First-principles data

1. Au(111) slab, initially bare, with F surface coverage of 6.9 atoms per square nanometre, removal of one surface atom as Au(g), surface unit cell of 0.87 nm²: rev-vdW-DF2//r2SCAN+rVV10 (remark: not checked against measurements; a rebuilt layer, which a real surface needn't reach; an upper bound) removal energy (at the easiest site found, with any ligands taken from the surface) 3.56 eV
2. initially bare W(100), after adsorbing 7.5 F per nm², removal of one surface atom as WF4(g), 0.80 nm² cell: rev-vdW-DF2//r2SCAN+rVV10 (remark: not checked against measurements; an upper bound; r2SCAN+rVV10's magnetism here may be an artefact) removal energy (at the easiest site found, with any ligands taken from the surface) 7.48 eV
3. reconstructed C54 TiSi2(001) slab with 23.0 O per nm² adsorbed, removal of one surface atom as TiO2(g), surface unit cell of 1.57 nm²: rev-vdW-DF2//r2SCAN+rVV10 (remark: not checked against measurements; a rebuilt layer, which a real surface needn't reach; an upper bound) removal energy (at the easiest site found, with any ligands taken from the surface) 8.93 eV
4. reconstructed F/NH-containing amorphous Si3N4 with 5.2 nm⁻² of adsorbed HF, removal of one surface atom as NH3(g), surface unit cell of 1.16 nm²: RPBE//r2SCAN+rVV10 (remark: not checked against measurements; a rebuilt layer, which a real surface needn't reach; an upper bound; one patch of a glass that a learned potential made) removal energy (at the easiest site found, with any ligands taken from the surface) 0.46 eV
5. 4H-SiC(0001), with one H on each top Si atom, after adsorbing 3.1 HCl per nm², removal of one surface atom as SiCl(g), 0.98 nm² cell: rev-vdW-DF2//r2SCAN+rVV10 (remark: not checked against measurements; a rebuilt layer, which a real surface needn't reach; an upper bound; on the hexagonally stacked one of this polytype's two terraces) removal energy (at the easiest site found, with any ligands taken from the surface) 8.45 eV
6. ZrN (100) surface, bare before adsorption, with 9.5 × 10¹⁴ O atoms/cm² adsorbed, removal of one surface atom as Zr(g), surface unit cell of 0.84 nm²: r2SCAN+rVV10 (remark: not checked against measurements; a rebuilt layer, which a real surface needn't reach; an upper bound; the slab may be too thin) removal energy (at the easiest site found, with any ligands taken from the surface) 11.13 eV
7. amorphous Si2N2O with 1.7 NH2, 3.4 OH and 3.4 NH per nm², after adsorbing 5.1 HF per nm², removal of one surface atom as SiF4(g), surface unit cell of 1.18 nm²: RPBE//r2SCAN+rVV10 (remark: not checked against measurements; a rebuilt layer, which a real surface needn't reach; an upper bound; one patch of a glass that a learned potential made; the starting surface has a lower form) removal energy (at the easiest site found, with any ligands taken from the surface) 3.37 eV
8. initially clean m-ZrO2(-111) with an adsorbed HCl density of 3.0 × 10¹⁴ cm⁻², removal of one surface atom as H2O(g), surface unit cell of 1.33 nm²: r2SCAN+rVV10 (remark: not checked against measurements; a rebuilt layer, which a real surface needn't reach; an upper bound) removal energy (at the easiest site found, with any ligands taken from the surface) 1.34 eV
9. initially bare HfN(100), after adsorbing 19.6 F per nm², removal of one surface atom as HfF4(g), 0.81 nm² cell: RPBE//r2SCAN+rVV10 (remark: not checked against measurements; a rebuilt layer, which a real surface needn't reach; an upper bound; its electronic state is in doubt; the slab may be too thin) removal energy (at the easiest site found, with any ligands taken from the surface) 2.15 eV
10. diamond(100)-(2×1), with one H on each dimer atom, after adsorbing 2.0 O per nm², removal of one surface atom as CO(g), surface unit cell of 1.01 nm²: r2SCAN+rVV10 (remark: not checked against measurements; a rebuilt layer, which a real surface needn't reach; an upper bound) removal energy (at the easiest site found, with any ligands taken from the surface) 3.59 eV
11. initially bare tetragonal SrTiO3(001), SrO-ended, after replacing 5.0 O per nm² by 2 Cl each, removal of one surface atom as TiCl4(g), 1.21 nm² cell: HSE06//r2SCAN+rVV10 (remark: not checked against measurements; a rebuilt layer, which a real surface needn't reach; an upper bound) removal energy (at the easiest site found, with any ligands taken from the surface) 6.27 eV
12. Rh(111) slab, initially bare, with Br surface coverage of 12.1 atoms per square nanometre, removal of one surface atom as RhBr3(g), surface unit cell of 0.75 nm²: RPBE//r2SCAN+rVV10 (remark: not checked against measurements; a rebuilt layer, which a real surface needn't reach; an upper bound; r2SCAN+rVV10's magnetism here may be an artefact) removal energy (at the easiest site found, with any ligands taken from the surface) 1.05 eV